{"formula": "rhombohedral AgInTe₂", "sg": "#160", "xc": "DFT-r2SCAN", "enthalpy of formation [eV/atom]": -0.31, "measured": "AgInTe2 (I-42d): formation enthalpy = -123 kJ/mol"}
{"formula": "cubic La₃SnO", "sg": "#221", "xc": "SevenNet-l3i5 (machine-learned potential)", "enthalpy of formation [eV/atom]": -1.55}
{"formula": "NaIn2GaBr4", "sg": "P2/m", "xc": "MACE-MPA-0 (machine-learned potential)", "enthalpy of formation [eV/atom]": -0.99}
{"formula": "tetragonal AuSn₂In", "sg": "#123", "xc": "PET-OMAD-S (machine-learned potential)", "enthalpy of formation [eV/atom]": 0.02}
{"formula": "tetragonal HfAl₂Si", "sg": "#119", "xc": "OFR2", "enthalpy of formation [eV/atom]": -0.37}
{"formula": "cubic Fr₂YInI₆", "sg": "#225", "xc": "DFT-PBEsol", "enthalpy of formation [eV/atom]": -1.43}
{"formula": "CaLaAuCu", "sg": "F-43m", "xc": "DFT-HSE06", "remark": "doubtful: it includes the strain energy of another functional's geometry", "enthalpy of formation [eV/atom]": -0.47}
{"formula": "tetragonal TaNb₂Si₂", "sg": "#127", "xc": "AM05", "enthalpy of formation [eV/atom]": -0.73}
{"formula": "ScZrBi", "sg": "I4/mmm", "xc": "DFT-HSE06", "enthalpy of formation [eV/atom]": -0.59}
{"formula": "monoclinic PdPtAg₁₀", "sg": "#12", "xc": "rVV10", "remark": "doubtful: it includes the strain energy of another functional's geometry", "enthalpy of formation [eV/atom]": -0.01}
{"formula": "monoclinic Pt₄Pd₄ZnAg", "sg": "#12", "xc": "DFT-HSE06", "enthalpy of formation [eV/atom]": -0.17}
{"formula": "orthorhombic Zr₂HfN₃", "sg": "#71", "xc": "vdW-DF-C09", "enthalpy of formation [eV/atom]": -2.25}
{"formula": "HfSi2", "sg": "P6222", "xc": "r2SCAN+rVV10", "enthalpy of formation [eV/atom]": -0.49}
{"formula": "triclinic KTlCu₂Br₃Cl", "sg": "#1", "xc": "DFT-r2SCAN", "enthalpy of formation [eV/atom]": -1.02}
{"formula": "AgCuNi2O4", "sg": "P-6m2", "xc": "DFT-PBEsol", "enthalpy of formation [eV/atom]": -0.68}
{"formula": "tetragonal SrMg₂Y", "sg": "#123", "xc": "DFT-r2SCAN", "enthalpy of formation [eV/atom]": -0.07}
{"formula": "orthorhombic W₂RuNi", "sg": "#25", "xc": "PET-OMat-S (machine-learned potential)", "enthalpy of formation [eV/atom]": 0.06}
{"formula": "trigonal InAl₂AsP₂", "sg": "#156", "xc": "DFT-HSE06", "enthalpy of formation [eV/atom]": -0.56}
{"formula": "orthorhombic Hf₄CN₃", "sg": "#65", "xc": "DFT-r2SCAN", "enthalpy of formation [eV/atom]": -1.84}
{"formula": "PtAlF6", "sg": "C2/m", "xc": "SevenNet-l3i5 (machine-learned potential)", "remark": "doubtful: it includes the strain energy of another functional's geometry", "enthalpy of formation [eV/atom]": -2.27}
{"formula": "tetragonal Ti₂WRh", "sg": "#123", "xc": "BLYP", "enthalpy of formation [eV/atom]": -0.51}
{"formula": "tetragonal TiV₂N", "sg": "#129", "xc": "SevenNet-l3i5 (machine-learned potential)", "enthalpy of formation [eV/atom]": -0.87}
{"formula": "tetragonal KCo₂As₂", "sg": "#139", "xc": "r2SCAN+rVV10", "enthalpy of formation [eV/atom]": -0.38}
{"formula": "hexagonal Sc₆PtAl₂", "sg": "#189", "xc": "DFT-PBEsol", "enthalpy of formation [eV/atom]": -0.51}
{"formula": "monoclinic TaNbAs₂", "sg": "#7", "xc": "DFT-HSE06", "enthalpy of formation [eV/atom]": -0.80}
{"formula": "monoclinic LuSbO₄", "sg": "#15", "xc": "DFT-r2SCAN", "enthalpy of formation [eV/atom]": -2.56}
{"formula": "cubic Na₂SrCdCl₆", "sg": "#225", "xc": "DFT-PBEsol", "enthalpy of formation [eV/atom]": -1.65}
{"formula": "V6WSi", "sg": "Pm-3", "xc": "DFT-r2SCAN", "enthalpy of formation [eV/atom]": -0.23}
{"formula": "monoclinic Ga₄Te₃SSe₂", "sg": "#8", "xc": "DFT-PBEsol", "enthalpy of formation [eV/atom]": -0.39}
{"formula": "hexagonal Ti₃Fe₂Ga₃", "sg": "#189", "xc": "DFT-PBEsol", "enthalpy of formation [eV/atom]": -0.46}
{"formula": "orthorhombic Cd₂MgS₂Te", "sg": "#44", "xc": "DFT (LDA)", "enthalpy of formation [eV/atom]": -0.79}
{"formula": "In4PN2Sb", "sg": "Pm", "xc": "DFT-HSE06", "enthalpy of formation [eV/atom]": 0.10}